## PbHgZnS3 (lead mercury zinc sulfide) (P3m1)
GLLB-SC results
calculated Eg: 1.9 eV